Computed values

| compound | space group | theory | mean ε2 over 800–2500 nm (interband only, no Drude term) |
|---|---|---|---|
| V5Mn3 | P4/mmm, #123 | DFT (r2SCAN) | 45 |
| SrPdGaGe2 | I-4m2, #119 | DFT (r2SCAN) | 28 |
| Nd2Al3Ge4 | Cmce, #64 | DFT (r2SCAN) | 42 |
| Sc6SiAs2Te3 | C2/m | DFT (r2SCAN) | 4.9 |
| VCrRhPt | I-4m2, #119 | DFT (r2SCAN) | 47 |
| SrRhGa4 | Pmma, #51 | DFT (r2SCAN) | 21 |
| CaMnNiP2 | I-4m2, #119 | DFT (r2SCAN) | 21 |
| Y4RuRh | C2/c, #15 | DFT (r2SCAN) | 34 |
| Co3P2 | P-4m2 | DFT (r2SCAN) | 25 |
| LaCoRu | Imma, #74 | DFT (r2SCAN) | 37 |
| Y4SnGeTe2 | I-4m2, #119 | r2SCAN+rVV10 | 15 |
| V2WCr3 | Cmmm, #65 | DFT (r2SCAN) | 18 |
| Zr3PdAl3Si2 | P-62m | DFT (r2SCAN) | 32 |
| LaFe2Al3 | P6/mmm, #191 | DFT (r2SCAN) | 25 |
| Ba2Pd6SnB | R-3m, #166 | DFT (r2SCAN) | 30 |
| SrMgPdSn2 | I-4m2, #119 | DFT (r2SCAN) | 19 |